{"compound": "amorphous indium gallium zinc oxide with an atomic ratio of In:Ga:Zn = 3:2:1", "system": "Ga atom (neighbours O at 1.82, 1.83, 1.90 and 1.97 Å; nearest metal Ga at 2.82 Å; 1.86 Å from the defect) at an O vacancy (charge +2; the missing O was bonded to 1 In and 2 Ga; nearest metals Ga at 1.9 Å, Ga at 2.1 Å, In at 2.1 Å, In at 3.3 Å and Ga at 3.5 Å)", "method": "LAK ΔSCF on r²SCAN geometries", "remark": "not checked against measurements; a learned potential made the glass; includes a lasting rearrangement of the glass; without the cell's charged background, about 0.2 eV higher per unit of positive charge", "Ga 2p binding energy relative to the average for gallium in the defect-free film [eV]": 0.77}
{"compound": "O vacancy with added N near the amorphous HfO2/amorphous InGa3Zn2O8 interface", "system": "0.7 Å deep in a-InGa3Zn2O8, measured from interface 1", "method": "HISS", "remark": "one site in one model; a nearby site is lower; a lower state of another sort isn't counted; a lower structure may be missing; includes a wider rearrangement of the stack; an unsure charge correction; not checked against measurements", "passivation reaction energy at the midgap Fermi level of amorphous InGa3Zn2O8, chemical potential set by N2 molecules (negative if exothermic) [eV]": -1.28, "E_reaction (passivation by NH3, −3/2 H2) at E_F = E_midgap of a-InGa3Zn2O8, negative for exothermic [eV]": -0.05}
{"compound": "alpha-quartz silica", "space_group": "P3221", "system": "S-Ge pair (S_O–Ge_Si), charge +1, spin 1/2, about C1 symmetry, nucleus: Ge with 3 O at 1.70 to 1.72 Å and 1 S at 2.25 Å, part of the defect, 2.25 Å from the atom with the most spin", "method": "DD-PBE0 on HSE06 geometries", "nuclear quadrupole coupling constant C_Q of ⁷³Ge [MHz]": -47.4, "Voronoi atomic spin population ρ [electrons]": -0.003}
{"compound": "wurtzite aluminum nitride", "space_group": "P63mc", "system": "S-B pair (S_N–B_Al), charge 0, spin 1/2, about Cs symmetry, nucleus: S with 3 Al at 2.18 to 2.21 Å, part of the defect, 2.52 Å from the atom with the most spin", "method": "PBEsol on HSE06 geometries", "remark": "this charge is never the stable one", "³³S nuclear quadrupole coupling constant [MHz]": 5.94, "Voronoi atomic spin population ρ [electrons]": 0.017}
{"compound": "m-Hf0.5Zr0.5O2 (001) slab in vacuum (P21/c, 6 cation layers)", "system": "layer-ordered Hf/Zr, (2×1) surface cell, no adsorbates, 2 Y on Hf sites with 1 O vacancy per 53 Å² cell, dopants one cation layer below the surface on the face with the lower pre-doping vacuum level", "method": "PBEsol on r²SCAN+rVV10 geometries", "remark": "not checked against measurements", "solution energy E_sol with respect to C-type Y2O3 and monoclinic HfO2 [eV per Y]": 0.410, "ΔE_vac(doped) − ΔE_vac(undoped), both taken as the originally higher-E_vac face minus the originally lower one [eV]": -0.55}
{"compound": "the reaction Al(hfac)(CH3)* → Al(hfac)* + CH3* on Rh(100)", "system": "hfac: hexafluoroacetylacetonate", "method": "RPBE//rev-vdW-DF2", "remark": "this method puts whole depositions too far uphill", "reaction energy for separately adsorbed reactants and products [eV]": 0.73}
{"compound": "pristine (0001) facet of hexagonal-phase La2O3", "system": "C atom (in C4F3; bonded to 2 C and F) of reacted hexafluorobutadiene (split into 3 × F (on La) and C4F3 (on La and O)), adsorbate coverage of 0.83 per nm²", "method": "r²SCAN on r²SCAN+rVV10 geometries", "remark": "other products may be lower", "initial-state Bader charge of C (no core hole) [e]": 0.49}
{"compound": "amorphous Ga-Zn oxide (Ga:Zn = 2:1)", "system": "Ga atom (bonded to 4 O; 3.61 Å from the defect) at an O vacancy with one H 3.4 Å away (charge +1; as H on metal; the missing O was bonded to 2 Ga and 1 Zn; the metals nearest to the vacant site are Ga at 1.7 Å, Ga at 2.0 Å, Zn at 2.1 Å, Ga at 3.3 Å and Zn at 3.4 Å)", "method": "LAK on r²SCAN geometries", "remark": "such values missed their lab check; a learned potential made the glass; the sign means little, as η is near 1", "⁷¹Ga C_Q [MHz]": 9.5}
{"compound": "Ca_W in free-standing monolayer 2H-WSe2", "method": "DFT-HSE06", "remark": "such sites, shapes and spins missed their lab check", "net spin polarization N_↑ − N_↓ in the +1 charge state [μB]": 1, "d_min(Ca–Se) in charge state +1 [Å]": 2.73, "Bader charge on Ca (q = +1) [e]": 1.34, "d_min(Ca–Se) in charge state 0 [Å]": 2.73, "Bader charge on Ca (q = 0) [e]": 1.34, "d_min(Ca–Se) in charge state -1 [Å]": 2.73}
{"compound": "hydroxylated wurtzite ZnO(10-10), with 3.0 terminal OH, 3.0 bridging OH and 3.0 H2O per nm² of surface", "system": "surface O atom (bonded to Zn, and to Si of the adsorbate; accepting an H bond from O; 0.1 Å below the adsorbate-free surface's top heavy atom) beside the adsorbed product of the step O-H* + SiH(NMe2)3 → O-SiH(NMe2)2* + HNMe2, adsorbate coverage of 0.75 per nm²", "method": "HSE06 ΔSCF on r²SCAN+rVV10 geometries", "remark": "its lab check passed, but had no case like this; the product may have lower forms", "E_B(O 1s) (adsorbate-free surface E_vac = 0, calibrated to one experimental line) [eV]": 535.14, "O 1s core-level shift with respect to the substrate line [eV]": 0.19}
{"compound": "gas-phase dissociative ionization e⁻ + CoH(cod) → CoH⁺ + cod + 2 e⁻", "system": "cod: 1,5-cyclooctadiene", "method": "ωB97M-V//ωB97X-D3(BJ)", "remark": "not checked against measurements; a ground state's spin is unsure", "thermochemical threshold at 0 K [eV]": 9.55}
{"compound": "monoclinic hafnium oxide", "space_group": "P21/c", "system": "H-vacancy pair (H_i–V_Hf), total spin moment of 1 μB in the -2 charge state and 0 μB in the -3 charge state", "method": "DD-r²SCAN", "remark": "one charge is never the lowest (negative U); such values missed their lab check", "PL FWHM (0 K, electron capture, initial charge -2) [eV]": 0.59}
{"compound": "zinc-blende boron phosphide", "system": "La-for-B substitution (La_B), 1E20 defects/cm3, defect charge +1 e, 1 unpaired e⁻, La relaxed away from the ideal site, free-carrier scattering not included", "method": "r²SCAN + T-matrix and Boltzmann transport", "remark": "this method missed its lab check on dopants that give free carriers; leaves out scattering by the defect's spin or reorientation; rough, as its electronic state depends on the k-points; rough, as an atom is too loosely held to be harmonic", "mean defect-induced phonon scattering rate at 1.5 THz [ns⁻¹]": 2.8, "mean defect-induced phonon scattering rate at 2 THz [ns⁻¹]": 47, "mean defect-induced phonon scattering rate at 3 THz [ns⁻¹]": 240, "mean defect-induced phonon scattering rate at 4 THz [ns⁻¹]": 53, "mean defect-induced phonon scattering rate at 6 THz [ns⁻¹]": 120, "mean defect-induced phonon scattering rate at 8 THz [ns⁻¹]": 170}
{"compound": "near-interface H interstitial in HfO2/Si(001)", "system": "0.2 Å into the Si from interface 1, the upper (001) face of Si against HfO2, bonded to 1 O at charge +1, bonded to 2 Hf at charge -1", "method": "TASK", "remark": "one site in one model; its rebonding leaves an atom further out short of a bond; its depth differs with its charge; the same calculation in HSE06 missed its lab check", "effective correlation energy U_eff at charge state 0 [eV]": -2.49}
{"compound": "(0001)-oriented beta-Si3N4 with surface concentrations of 6.0 NH2/nm2 and 6.0 NH/nm2", "system": "reaction Al-N-H* + AlMe3 → Al-N-AlMe2* + CH4 (next cycle's ligand exchange; following N-H* + AlMe3 → N-AlMe2* + CH4 and then N-AlMe2* + NH3 → N-AlMe(NH2)* + CH4 and then N-AlMe(NH2)* + NH3 → N-Al(NH2)2* + CH4; the grafted Al is bonded to one N and two NH2 of the surface), 1.50 nm² surface cell", "method": "rev-vdW-DF2//r²SCAN+rVV10", "remark": "r2SCAN+rVV10 missed its lab check on barriers; other bonds change too", "activation energy from the adsorbed state [eV]": 1.07, "TS energy relative to isolated reactants [eV]": -0.55, "reverse energy barrier from the product state before desorption [eV]": 1.76}
{"compound": "wurtzite AlN with Zn on 16.7% of the cation sites and Ti on 16.7% of the cation sites", "system": "(0001) film at -3% biaxial strain, one quasi-random Al32Zn8Ti8N48 cell, uniform polarization reversal through the layered hexagonal structure", "method": "DFT-r2SCAN", "remark": "not checked against measurements", "polarization reversal barrier [meV per formula unit]": 564.0, "ΔE(reversed − initial), same dopant site occupancy [meV per formula unit]": -1.9, "spontaneous polarization P_s (half the switched charge along c) [μC/cm2]": 143.3}